DFT results

Compound & Space group & System & Theory & Remark & Result \\
\hline
AlCr$_3$VS$_8$(11-20) & #160 & half a plane of Cr$_2$S$_4$ termination above AlCrVS$_4$ & r2SCAN & - & energy of filled surface states above the top of the valence band 0.11 eV; half the trace of the surface stress tensor (tensile positive) 0.6 N/m \\
lithium hexahydroxostannate (Li$_2$Sn(OH)$_6$) & #14 & (010) slab, H termination above half a plane of Li$_2$O$_4$H$_2$, H, O and Sn & r2SCAN & - & energy of filled surface states above the top of the valence band 0.11 eV; half the trace of the surface stress tensor (tensile positive) 0.2 N/m \\
H-type lanthanum disilicate(010) & - & O termination above SiO & r2SCAN & - & energy of filled surface states above the top of the valence band 0.37 eV; unoccupied surface-state depth (E$_c$ − E$_{ss}$) 0.53 eV; half the trace of the surface stress tensor (tensile positive) 1.9 N/m \\
orthorhombic Ba2SiO4 & Pnma & (100) surface, ending in Ba over 3 O, Si and BaO & r2SCAN & - & energy of filled surface states above the top of the valence band 0.68 eV; unoccupied surface-state depth (E$_c$ − E$_{ss}$) 1.24 eV; half the trace of the surface stress tensor (tensile positive) 0.4 N/m \\
Al$_4$Cr$_2$O$_9$(10-10) & #165 & O termination above Al$_2$O$_2$ & r2SCAN+U & - & energy of filled surface states above the top of the valence band 0.90 eV; unoccupied surface-state depth (E$_c$ − E$_{ss}$) 0.62 eV; half the trace of the surface stress tensor (tensile positive) -0.4 N/m \\
CaLa2PtO6 & P21/c & (001) surface, ending in half a plane of La over O & r2SCAN & - & energy of filled surface states above the top of the valence band 0.11 eV; unoccupied surface-state depth (E$_c$ − E$_{ss}$) 0.35 eV; half the trace of the surface stress tensor (tensile positive) 0.2 N/m \\
Ba$_3$Al$_3$P$_5$(10-11) & #167 & Al termination above Al and P & r2SCAN+rVV10 & - & energy of filled surface states above the top of the valence band 0.22 eV; unoccupied surface-state depth (E$_c$ − E$_{ss}$) 0.23 eV; half the trace of the surface stress tensor (tensile positive) 0.3 N/m \\
Y$_2$Bi$_2$O$_7$(101) & #4 & 3 O termination above Bi, BiO$_2$, BiO, YO$_2$, BiO, Y, YO$_2$ and YO$_3$ & r2SCAN & - & energy of filled surface states above the top of the valence band 0.12 eV; unoccupied surface-state depth (E$_c$ − E$_{ss}$) 0.65 eV; half the trace of the surface stress tensor (tensile positive) 0.1 N/m \\
GaAlO3 & Pna21 & (100) surface, ending in 3 O over 2 O & r2SCAN & - & energy of filled surface states above the top of the valence band 0.91 eV; unoccupied surface-state depth (E$_c$ − E$_{ss}$) 0.97 eV; half the trace of the surface stress tensor (tensile positive) 2.2 N/m \\
cubic mercury(II) fluoride(111) & - & F termination above Hg & r2SCAN & - & energy of filled surface states above the top of the valence band 0.21 eV; half the trace of the surface stress tensor (tensile positive) 1.0 N/m \\
Bi$_2$Ga$_2$Al$_2$O$_9$(010) & #55 & Bi (out of BiGa) termination above 2 O, Ga (out of BiGa) and O & r2SCAN & - & energy of filled surface states above the top of the valence band 0.38 eV; half the trace of the surface stress tensor (tensile positive) 1.5 N/m \\
Al$_2$SeS$_2$(100) & #109 & Al termination above half a plane of S and Al$_2$Se$_2$S$_2$ & r2SCAN+rVV10 & - & energy of filled surface states above the top of the valence band 0.11 eV; unoccupied surface-state depth (E$_c$ − E$_{ss}$) 0.27 eV; half the trace of the surface stress tensor (tensile positive) 0.4 N/m \\
Ca$_4$BiNTe(101) & #63 & Ca$_4$BiNTe termination above Ca$_4$BiNTe & r2SCAN+rVV10 & - & energy of filled surface states above the top of the valence band 0.17 eV; half the trace of the surface stress tensor (tensile positive) 0.6 N/m \\
ordered Sr$_{0.2}$Ca$_{0.8}$Se(010) & #12 & SrCa$_4$Se$_5$ termination above SrCa$_4$Se$_5$ & r2SCAN+rVV10 & - & energy of filled surface states above the top of the valence band 0.52 eV; half the trace of the surface stress tensor (tensile positive) 0.6 N/m \\
SmTiO$_3$Cl(010) & #12 & SmTiO$_3$Cl termination above SmTiO$_3$Cl & r2SCAN & 4f levels left out & energy of filled surface states above the top of the valence band 0.50 eV; half the trace of the surface stress tensor (tensile positive) 1.0 N/m \\
Ba2GeO4 & P21/c & (011) surface, ending in 2 O over Ba & r2SCAN & - & energy of filled surface states above the top of the valence band 0.48 eV; unoccupied surface-state depth (E$_c$ − E$_{ss}$) 1.09 eV; half the trace of the surface stress tensor (tensile positive) 0.2 N/m \\
Bi$_3$GaS$_6$(130) & #36 & S termination above BiS & r2SCAN+rVV10 & - & energy of filled surface states above the top of the valence band 0.14 eV; half the trace of the surface stress tensor (tensile positive) 0.2 N/m \\
In$_2$GeS$_4$(301) & #62 & 2 S termination above 2 S and In & r2SCAN & - & energy of filled surface states above the top of the valence band 0.12 eV; half the trace of the surface stress tensor (tensile positive) 0.6 N/m \\
C$_{24}$H$_{18}$CuN$_2$O$_8$(100) & #2 & H (out of C$_2$H$_2$) termination above O, C, 2 H (out of CH$_2$), half a plane of C, C (out of CH$_2$), O, C$_2$H (out of C$_2$H$_2$) and C$_2$O & r2SCAN+rVV10 & - & energy of filled surface states above the top of the valence band 0.20 eV; half the trace of the surface stress tensor (tensile positive) 0.0 N/m \\
rhombohedral perovskite lanthanum chromium oxide(11-20) & - & 2 O termination above O & r2SCAN+U & - & energy of filled surface states above the top of the valence band 0.13 eV; unoccupied surface-state depth (E$_c$ − E$_{ss}$) 0.55 eV; half the trace of the surface stress tensor (tensile positive) 1.2 N/m \\
orthorhombic lanthanum tantalate(110) & - & O termination above La & r2SCAN & - & energy of filled surface states above the top of the valence band 0.18 eV; half the trace of the surface stress tensor (tensile positive) 0.0 N/m \\
LiCrSi2O6 & P21/c & (110) surface, ending in 2 O over 2 Cr & r2SCAN+U & - & energy of filled surface states above the top of the valence band 0.85 eV; unoccupied surface-state depth (E$_c$ − E$_{ss}$) 0.39 eV; half the trace of the surface stress tensor (tensile positive) 0.7 N/m \\
K$_2$VO$_2$F$_3$(101) & #62 & 2 O termination above K & r2SCAN & - & energy of filled surface states above the top of the valence band 0.55 eV; unoccupied surface-state depth (E$_c$ − E$_{ss}$) 0.27 eV; half the trace of the surface stress tensor (tensile positive) -0.1 N/m \\
SrFe$_3$(PO$_4$)$_3$(010) & #74 & half a plane of O termination above half a plane of SrPO$_2$, half a plane of O and FeO$_2$ & r2SCAN+U & - & energy of filled surface states above the top of the valence band 0.12 eV; half the trace of the surface stress tensor (tensile positive) 1.5 N/m \\
BaLaAgS3 & Cmcm & (130) surface, ending in Ag over BaS & r2SCAN+rVV10 & - & energy of filled surface states above the top of the valence band 0.15 eV; half the trace of the surface stress tensor (tensile positive) 0.8 N/m \\
La$_2$MoO$_6$(101) & #142 & O termination above half a plane of O, La and Mo & r2SCAN & - & energy of filled surface states above the top of the valence band 0.23 eV; half the trace of the surface stress tensor (tensile positive) 0.4 N/m \\
α-yttrium pyrosilicate(010) & - & O (out of 3 O) termination above O, 2 O (out of 3 O) and Si & r2SCAN & - & energy of filled surface states above the top of the valence band 0.36 eV; unoccupied surface-state depth (E$_c$ − E$_{ss}$) 0.46 eV; half the trace of the surface stress tensor (tensile positive) 1.8 N/m \\
melilite-type Ba$_2$ZnGe$_2$O$_7$(100) & - & O termination above Ba & r2SCAN & - & energy of filled surface states above the top of the valence band 0.55 eV; half the trace of the surface stress tensor (tensile positive) 0.6 N/m \\
ErZnAsO(101) & #129 & Er termination above ZnO & r2SCAN & 4f levels left out & energy of filled surface states above the top of the valence band 0.19 eV; half the trace of the surface stress tensor (tensile positive) 0.6 N/m \\
(11-20)-oriented hexagonal AgLa3S7Sn surface & No. 173 & La-terminated, with S beneath & r2SCAN & - & energy of filled surface states above the top of the valence band 0.58 eV; unoccupied surface-state depth (E$_c$ − E$_{ss}$) 0.67 eV; half the trace of the surface stress tensor (tensile positive) 0.5 N/m \\
Y$_3$CoAlS$_7$(11-20) & #173 & Y termination above YS & r2SCAN & - & energy of filled surface states above the top of the valence band 0.15 eV; half the trace of the surface stress tensor (tensile positive) 0.4 N/m \\
K$_3$NbS$_4$(001) & #62 & KS termination above 2 S, Nb and 2 K & r2SCAN+rVV10 & - & energy of filled surface states above the top of the valence band 0.61 eV; half the trace of the surface stress tensor (tensile positive) 0.3 N/m \\